gaseous Ta(CH3O)(OH)4; ωB97X-D3(BJ); magnitude of the dipole moment 1.48 D
gaseous RuO(CH3)2F2; ωB97X-D3(BJ); magnitude of the dipole moment 0.91 D
gaseous Hf(NH2)3F; ωB97X-D3(BJ); magnitude of the dipole moment 2.06 D
gaseous Co(tBu-amd)2, from the crystal with space group Aea2, 2 formula units per primitive cell; rev-vdW-DF2; dipole moment magnitude 0.01 D; lowest harmonic vibrational wavenumber 11 cm-1
gaseous SiHI2OOH; ωB97X-D3(BJ); magnitude of the dipole moment 1.08 D
gaseous Hf(C7H13N2)2(NEt2)2 (C7H13N2 has SMILES CN=C(C)C=C(C)[N-]C), derived from a hypothetical crystal (space group P21/c, 4 formula units per primitive cell) with the packing of the Zr analogue; rev-vdW-DF2; dipole moment magnitude 2.27 D; mean Hf-N bond length 2.201 Å
gaseous Zn(tmeda)(C4H9)2 (C4H9 has SMILES C[CH-]CC), from the C2/c polymorph, 2 formula units per primitive cell; rev-vdW-DF2; dipole moment magnitude 5.22 D; mean Zn-C bond length 2.015 Å; mean Zn-N bond length 2.476 Å
gaseous Cr(C13H14)(CO)3 (C13H14 has SMILES C=CCC1C(C)=Cc2ccccc21), from the P21/c polymorph, 4 formula units per primitive cell; rev-vdW-DF2; dipole moment magnitude 6.63 D; mean Cr-C bond length 2.090 Å
gaseous WO2(NH2)2; ωB97X-D3(BJ); magnitude of the dipole moment 4.40 D
gaseous Mn(C13H9)(CO)3 (C13H9 has SMILES c1ccc2c(c1)cc1cccc[c-]12), from the crystal with space group P212121, 8 formula units per primitive cell; rev-vdW-DF2; dipole moment magnitude 4.27 D; mean Mn-C bond length 2.036 Å
gaseous Mo(PH2)Cl3; ωB97X-D3(BJ); magnitude of the dipole moment 0.77 D
gaseous Hf(CH3O)3(PH2); ωB97X-D3(BJ); magnitude of the dipole moment 3.76 D
gaseous Ru(C2H5)Cl(CO)3; ωB97X-D3(BJ); magnitude of the dipole moment 4.21 D
gaseous Ti(CH3)2CpI; ωB97X-D3(BJ); magnitude of the dipole moment 3.32 D
gaseous BiRh(O2CCF3)4, from the crystal with space group Pna21, 4 formula units per primitive cell; rev-vdW-DF2; dipole moment magnitude 1.92 D; mean Rh-O bond length 2.020 Å; mean Bi-O bond length 2.396 Å; mean bridged Bi-Rh distance 2.562 Å
gaseous Zn3(C5H12N3)3(Et)3 (C5H12N3 has SMILES CN(C)C(=[N-])N(C)C), from the crystal with space group P-1, 2 formula units per primitive cell; rev-vdW-DF2; dipole moment magnitude 3.47 D; mean Zn-N bond length 1.996 Å; mean Zn-C bond length 1.978 Å